1. CaMnPH [P63mc, hexagonal]: DFT (LDA) (remark: not the ground state) DOS near EF (about ±0.2 eV) 0.541 states/eV per atom, maximum atom-resolved spin moment 0.000 μB
2. MnNi [Cmmm, orthorhombic]: DFT-PBEsol (remark: doubtful) DOS near EF (about ±0.2 eV) 0.755 states/eV per atom, spin polarization near EF 17.15 %, modulus of rigidity (Hill average) 99.27 GPa, isotropic Young's modulus in the Voigt–Reuss–Hill (VRH) scheme 249.1 GPa, maximum atom-resolved spin moment 2.920 μB, Poisson's ratio (Hill) 0.254
3. NiTe2 (nickel ditelluride) [P63/mmc, hexagonal]: DFT-HSE06 DOS near EF (about ±0.2 eV) 0.420 states/eV per atom
4. Ti3STe5 [P3m1, trigonal], using the Hf3STe5 cell parameters: rev-vdW-DF2 DOS near EF (about ±0.2 eV) 0.595 states/eV per atom
5. CuSnBi [R-3m], at 6 GPa: DFT-HSE06 (remark: doubtful) DOS near EF (about ±0.2 eV) 0.325 states/eV per atom
6. TiTeSe2 [Pm, monoclinic], uniaxial [100] strain of +3.6%: r²SCAN+rVV10 (remark: doubtful: the average over energy may be far from the value at the Fermi level itself, and can even change the other way) DOS near EF (about ±0.2 eV) 0.189 states/eV per atom
7. Hf2IrGe2 [P4/mbm], on the lattice of Ta2IrGe2: vdW-DF-cx DOS near EF (about ±0.2 eV) 0.466 states/eV per atom
8. VWMoSe6 [P3m1, trigonal], using the NbWMoSe6 cell parameters: PBEsol+SOC DOS near EF (about ±0.2 eV) 0.198 states/eV per atom, maximum atom-resolved spin moment 0.851 μB, maximum on-site orbital magnetic moment (absolute value) 0.001 μB
9. Ir7Sn [Fm-3m, cubic]: DFT-r2SCAN (remark: doubtful: the average over energy may be far from the value at the Fermi level itself, and can even change the other way) DOS near EF (about ±0.2 eV) 0.743 states/eV per atom
10. V2IrRh [Cmmm, orthorhombic]: DFT (LDA) DOS near EF (about ±0.2 eV) 0.728 states/eV per atom
11. SnSeTe [C2/m, monoclinic], ε_biax = +1% in the (100) plane, all other strains zero: DFT-r2SCAN (remark: doubtful: the average over energy may be far from the value at the Fermi level itself, and can even change the other way) DOS near EF (about ±0.2 eV) 0.383 states/eV per atom
12. Hf2GeSi2 [P4/mbm, tetragonal]: OFR2 DOS near EF (about ±0.2 eV) 0.677 states/eV per atom
13. Ti2CoPd3Ge3 [Amm2, orthorhombic]: DFT-PBEsol DOS near EF (about ±0.2 eV) 0.831 states/eV per atom, spin polarization near EF 8.78 %, maximum atom-resolved spin moment 1.050 μB
14. Co2Cu4Al [R3m, rhombohedral]: DFT-HSE06 DOS near EF (about ±0.2 eV) 0.288 states/eV per atom, spin polarization near EF -23.51 %, maximum atom-resolved spin moment 2.065 μB
15. YbMn2Pb2 [I4/mmm]: DFT-HSE06 (remark: not the ground state; 4f moments left out) DOS near EF (about ±0.2 eV) 0.284 states/eV per atom, spin polarization near EF -7.83 %, maximum atom-resolved spin moment 4.128 μB
16. NbMoCr2N2 [P4mm, tetragonal], (001) in-plane biaxial strain of -1%: DFT-r2SCAN DOS near EF (about ±0.2 eV) 0.373 states/eV per atom, ΔE vs. the undeformed cell 5.375 meV atom⁻¹, mean biaxial stress (tension positive) -8.095 GPa
17. Ni7Ga [I4/mmm, tetragonal], using the Fe7Ga cell parameters: rMS-RPBEl DOS near EF (about ±0.2 eV) 0.880 states/eV per atom, spin polarization near EF -53.26 %, maximum atom-resolved spin moment 0.679 μB
18. Ta3WS6 [R3, rhombohedral], uniaxial [11-20] strain of +2.4%: DFT-HSE06 DOS near EF (about ±0.2 eV) 0.363 states/eV per atom
19. Ir2GaB [Cmcm, orthorhombic]: rSCAN DOS near EF (about ±0.2 eV) 0.267 states/eV per atom
20. PdPtSi2 [P4mm]: DFT (LDA) DOS near EF (about ±0.2 eV) 0.175 states/eV per atom, average vF 7.686 10⁵ m/s
21. AlB2 (aluminium diboride) [P6/mmm, hexagonal], uniaxial [1-100] strain of +2%: r²SCAN+D3(BJ)-ATM DOS near EF (about ±0.2 eV) 0.115 states/eV per atom, ΔE vs. the undeformed cell 6.163 meV atom⁻¹, uniaxial tensile stress (negative in compression) 11.37 GPa
22. Ta (tantalum metal) [Im-3m, cubic], (111) in-plane biaxial strain of +1%: GAM DOS near EF (about ±0.2 eV) 1.344 states/eV per atom, average vF 5.459 10⁵ m/s, ΔE vs. the undeformed cell 4.345 meV atom⁻¹, mean biaxial stress (tension positive) 4.035 GPa
23. V5Cr3 [P4/mmm], +2% uniaxial strain along [110], other dimensions held: DFT-r2SCAN DOS near EF (about ±0.2 eV) 1.160 states/eV per atom, ΔE vs. the undeformed cell 3.364 meV atom⁻¹, uniaxial tensile stress (negative in compression) 4.533 GPa
24. YCo2Ge2 [I4/mmm, tetragonal]: MGGAC DOS near EF (about ±0.2 eV) 0.420 states/eV per atom
25. PtCo2PdNi4 [Pmmm], -1% uniaxial strain along [100]: DFT-PBEsol DOS near EF (about ±0.2 eV) 1.439 states/eV per atom, spin polarization near EF -75.70 %, maximum atom-resolved spin moment 1.782 μB, ΔE vs. the undeformed cell 0.647 meV atom⁻¹, uniaxial tensile stress (negative in compression) -1.671 GPa
26. Ta2V3W [R-3m, rhombohedral]: MS1 (remark: doubtful: the average over energy may be far from the value at the Fermi level itself, and can even change the other way) DOS near EF (about ±0.2 eV) 0.580 states/eV per atom
27. BaNiCu2 [R3m], +1% biaxial strain in the (0001) plane: DFT-r2SCAN DOS near EF (about ±0.2 eV) 0.545 states/eV per atom, average vF 5.133 10⁵ m/s, ΔE vs. the undeformed cell 2.038 meV atom⁻¹, mean biaxial stress (tension positive) 1.766 GPa
28. Ba2Ni2Al [Immm]: DFT-PBEsol DOS near EF (about ±0.2 eV) 0.808 states/eV per atom
29. CrCu3 [Pmmn, orthorhombic], ε_biax = +2% in the (001) plane, all other strains zero: DFT-PBEsol DOS near EF (about ±0.2 eV) 0.551 states/eV per atom, maximum atom-resolved spin moment 2.983 μB, mean biaxial stress (tension positive) 5.928 GPa
30. PuMg2 [Fd-3m, cubic]: PBEsol+SOC DOS near EF (about ±0.2 eV) 2.396 states/eV per atom, maximum atom-resolved spin moment 5.125 μB, maximum on-site orbital magnetic moment (absolute value) 2.364 μB
31. CaMgAl4 [F-43m, cubic]: HSE12s DOS near EF (about ±0.2 eV) 0.444 states/eV per atom
32. Ni3Cu5 [P4mm, tetragonal], uniaxial [110] strain of +1%: DFT-PBEsol DOS near EF (about ±0.2 eV) 0.948 states/eV per atom, ΔE vs. the undeformed cell 0.590 meV atom⁻¹, uniaxial tensile stress (negative in compression) 1.769 GPa